Within HSE06+D3(BJ), SnPtS2Se2 in P-3m1 (+1% biaxial strain in the (0001) plane) is found to have a theoretical minimum direct band gap of 1.554 eV, a strain energy per atom of 2.138 meV/atom and a mean in-plane stress (negative in compression) of 1.674 GPa.
Within r2SCAN+D3(BJ), AlS (aluminium monosulfide) in R-3m, #166 is found to have a calculated density of 2.260 g/cm3, a mean nearest-neighbor separation of 2.306 Å, an a of 3.563 Å, a cell parameter along the c axis of 23.67 Å and an average distance from the S site to its 3 nearest neighbors of 2.306 Å.
InAl2N3 in P-3m1, #164 (under 12 GPa) was studied in TASK, where its theoretical energy gap equals 4.3 eV.
Within DFT-PBEsol, L12 VPd3 (uniaxial strain ∥ [111]: +2.25%) (remark: not the ground state; doubtful) is found to have a magnetization M of 0.3 Bohr magnetons per atom.
Within DFT-r2SCAN, WCoPt in Imm2 (+2% uniaxial strain along [010]) (remark: without LO-TO splitting) is found to have a maximum zone-center phonon frequency (no LO-TO splitting) of 231 cm-1.
Ca4Nb2S9 in P63/m, #176 was studied in MACE-MPA-0 (machine-learned potential), where its average volume per atom equals 25 Å³/atom.
AgCuAl2 in Pmm2, #25 was studied in PET-OMAD-S (machine-learned potential), where its average volume per atom equals 15 Å³/atom.
W3NbSi8 in P4/mmm, #123 was studied in r2SCAN+SOC, where its formation energy equals -0.3 eV/atom.